Simulation summary

Formula	Symmetry	Functional	Result
GaHCl2	C2/c, no. 15	r2SCAN+rVV10	effective mass of holes in a direction inclined at 2° to [101] 4.0 m_0; hole eff. mass (b direction) 6.1 m_0; effective mass of holes in a direction inclined at 27° to [10−1] 7.2 m_0
CsSr2Br5	Immm	r2SCAN+rVV10	m*_h,a 4.6 m_0; c-axis hole mass m_h,c 16 m_0; hole eff. mass (b direction) 17 m_0
FeTiSbO6	P42nm	r2SCAN+U	hole effective mass m_h* in the (001) plane 1.6 m_0; c-axis hole mass m_h,c 2.1 m_0
BOS	P1, no. 1	r2SCAN+rVV10	hole effective mass at 9 degrees from the crystallographic a direction 0.65 m_0; hole mass 10° off the (010) normal 0.79 m_0; hole mass 5° off the ab-plane normal 1.9 m_0
Li2RuF6	P42/mnm	r²SCAN	c-axis hole mass m_h,c 35 m_0
K2HgSnI4	C2/m, no. 12	r2SCAN+rVV10	effective mass of holes in a direction inclined at 8° to [101] 0.61 m_0; hole eff. mass (b direction) 0.84 m_0; effective mass of holes in a direction inclined at 16° to [10−1] 2.2 m_0
MnPtSnO6	P42nm	r2SCAN+U	hole effective mass m_h* in the (001) plane 3.7 m_0; c-axis hole mass m_h,c 39 m_0
Ca4BiSbS	I4mm, no. 107	r2SCAN+rVV10	hole effective mass m_h* in the (001) plane 0.82 m_0; c-axis hole mass m_h,c 0.20 m_0
NaGaSi2O6	C2/c	r²SCAN	hole eff. mass (b direction) 2.7 m_0; m_h at 10° to [001] 3.2 m_0; valence-band hole effective mass at an angle of 10° to the reciprocal axis a* 12 m_0
Ni2NbBO6	Pnma, no. 62	r2SCAN+U	c-axis hole mass m_h,c 3.2 m_0; m*_h,a 3.6 m_0; hole eff. mass (b direction) 16 m_0
Ra2CuHgO4	P4/mmm, no. 123	r²SCAN	hole effective mass m_h* in the (001) plane 0.34 m_0
GaH2Br5	P1, no. 1	r2SCAN+rVV10	m_h at 15° to [001] 1.6 m_0; hole mass 14° off the (010) normal 7.1 m_0; valence-band hole effective mass at an angle of 18° to the reciprocal axis a* 19 m_0
AmCm(PO4)2	I-4m2, no. 119	r²SCAN	hole effective mass m_h* in the (001) plane 13 m_0; c-axis hole mass m_h,c 20 m_0
K2Mg2Si2O7	P-31m, no. 162	r²SCAN	hole effective mass m_h* in the (001) plane 4.3 m_0; c-axis hole mass m_h,c 2.6 m_0
VO(PO4)	C2/m, no. 12	r2SCAN+rVV10	hole eff. mass (b direction) 1.7 m_0; m_h at 4° to [001] 1.8 m_0; valence-band hole effective mass at an angle of 4° to the reciprocal axis a* 8.8 m_0
K2TlMnCl8	P-1, no. 2	r2SCAN+U+rVV10	hole effective mass at 2 degrees from the crystallographic a direction 1.7 m_0; effective mass of holes in a direction inclined at 22° to [1−1−1] 27 m_0; effective mass of holes in a direction inclined at 15° to [01−1] 47 m_0
KPuGeO5	C2/c, no. 15	r²SCAN	m_h at 3° to [001] 1.8 m_0; valence-band hole effective mass at an angle of 3° to the reciprocal axis a* 5.9 m_0; hole eff. mass (b direction) 16 m_0
GdCrS3	Pnma	r²SCAN	hole eff. mass (b direction) 0.35 m_0; m*_h,a 0.50 m_0; c-axis hole mass m_h,c 2.7 m_0
Tl2OsF6	P-3m1, no. 164	r²SCAN	c-axis hole mass m_h,c 7.5 m_0
LiAgF6	R-3, no. 148	r²SCAN	hole effective mass m_h* in the (001) plane 5.3 m_0; c-axis hole mass m_h,c 3.9 m_0
CsCdGaF6	Imma, no. 74	r²SCAN	hole eff. mass (b direction) 1.2 m_0; m*_h,a 8.8 m_0; c-axis hole mass m_h,c 9.0 m_0
CdI	P-3m1	r2SCAN+rVV10	hole effective mass m_h* in the (001) plane 5.1 m_0; c-axis hole mass m_h,c 0.26 m_0
K5SbO4Br2	Amm2	r2SCAN+rVV10	c-axis hole mass m_h,c 2.7 m_0; hole eff. mass (b direction) 3.8 m_0
Sr4TeSe3	P2/c, no. 13	r2SCAN+rVV10	m_h at 5° to [001] 0.63 m_0; valence-band hole effective mass at an angle of 5° to the reciprocal axis a* 0.92 m_0; hole eff. mass (b direction) 1.0 m_0